Computed values

crystal	symmetry	system	theory	result
MnFe2Co	P-6m2	-	MEAM (force field)	elastic constant C44 42.18 GPa; Poisson's ratio (Hill average) 0.366; longitudinal speed of sound in a polycrystal 5.559 km/s; transverse speed of sound in a polycrystal 2.553 km/s; elastic Debye temperature 377.0 K
ordered Na0.5Li0.5Te	P63/mmc	-1.5% biaxial strain in the (0001) plane	GGA-PBEsol	volume 26.7 Å³/atom